two-Si-coordinated N dangling bond with extra H near the interface of Si3N4 and the polar faces of GaN, interface 1, GaN (0001) (Ga face)/amorphous Si3N4, d = 2.7 Å into the Si3N4 by HISS (remark: one site in one model; a lower structure may be missing; not checked against measurements) => hydrogen binding energy referenced to the isolated atom (Fermi energy at the center of the GaN bandgap, positive if favorable) 4.57 eV, H binding energy E_b (free-atom reference, positive if bound, E_F at the GaN CBM) 2.54 eV
an O vacancy with added H near the interface of amorphous HfO2 on amorphous SiO2, 2.7 Å into the amorphous HfO2 from interface 1 by hybrid DFT (HSE06) (remark: one site in one model; not checked against measurements) => E_b(H) at constant q = +1 (vs. free H atom, E_b > 0 means bound) 3.54 eV, E_b(H) at constant q = 0 (vs. free H atom, E_b > 0 means bound) 2.82 eV
gold substituting for silicon with added hydrogen close to the interface between SiO2 and Si(001), z = 3.6 Å into Si, with z = 0 at interface 1 by hybrid DFT (HSE06) (remark: one site in one model; not checked against measurements) => E_b(H) at constant q = +1 (vs. free H atom, E_b > 0 means bound) 2.32 eV, E_b(H) at constant q = 0 (vs. free H atom, E_b > 0 means bound) 2.49 eV, E_b(H) at constant q = -1 (vs. free H atom, E_b > 0 means bound) 2.12 eV, E_b(H) at constant q = -2 (vs. free H atom, E_b > 0 means bound) 2.21 eV, binding energy referenced to a single H atom in vacuum (p-type limit with E_F at the Si VBM, positive for exothermic binding) 2.43 eV, dissociation energy to release a free H atom with the Fermi level at midgap of Si (positive if bound) 2.40 eV
missing O atom with H added, near the boundary of amorphous ZrO2 on amorphous Al2O3, within non-crystalline Al2O3, 0.1 Å from interface no. 1 by HISS (remark: one site in one model; the defect moves or rebonds away from this site; a lower structure may be missing; the passivant doesn't stay bonded at the defect; a nearby site is lower; a lower state of another sort isn't counted; includes a wider rearrangement of the stack; not checked against measurements) => E_b(H) at constant q = +2 (vs. free H atom, E_b > 0 means bound) 0.21 eV
F on N's site with added H near the interface of Al2O3 on GaN(0001), 6.2 Å into the GaN from its (0001) gallium-face interface with Al2O3 (interface 1) by HISS (remark: one site in one model; its depth differs with its charge; not checked against measurements) => E_b(H) at constant q = +2 (vs. free H atom, E_b > 0 means bound) -0.17 eV
C_O-H complex near the a-SiO2/a-InGaZnO4 interface, within non-crystalline InGaZnO4, 6.4 Å from interface no. 2 by HISS (remark: one site in one model; includes a wider rearrangement of the stack; an unsure charge correction; not checked against measurements) => E_b(H) at constant q = +5 (vs. free H atom, E_b > 0 means bound) 5.55 eV, binding energy of H relative to a free H atom (positive if bound), Fermi level at the CBM of amorphous InGaZnO4 2.81 eV
Si vacancy containing added H near the interface of Si4O5N2 with the (001) face of Si, z = 3.4 Å into Si, with z = 0 at interface 1 by hybrid DFT (HSE06) (remark: one site in one model; a nearby site is lower; a lower state of another sort isn't counted; not checked against measurements) => E_b(H) at constant q = +1 (vs. free H atom, E_b > 0 means bound) 3.30 eV, E_b(H) at constant q = -1 (vs. free H atom, E_b > 0 means bound) 3.28 eV, E_b(H) at constant q = -2 (vs. free H atom, E_b > 0 means bound) 3.09 eV, binding energy referenced to a single H atom in vacuum (p-type limit with E_F at the Si VBM, positive for exothermic binding) 3.30 eV, energy required to remove H as a free atom with E_F at the bottom of the Si conduction band 3.28 eV
C vacancy with added H near the interface of nitrided SiO2 on the polar faces of 4H-SiC, 3.8 Å into 4H-SiC from interface 1, Si face (0001) of 4H-SiC against nitrided SiO2 by hybrid DFT (HSE06) (remark: one site in one model; not checked against measurements) => E_b(H) at constant q = +2 (vs. free H atom, E_b > 0 means bound) 1.76 eV, E_b(H) at constant q = +1 (vs. free H atom, E_b > 0 means bound) 2.56 eV, E_b(H) at constant q = 0 (vs. free H atom, E_b > 0 means bound) 2.25 eV, energy gained on binding a free H atom with the Fermi level at the top of the 4H-SiC valence band 2.51 eV, E_bind(H) (isolated-atom reference, exothermic positive, E_F at midgap of 4H-SiC) 2.56 eV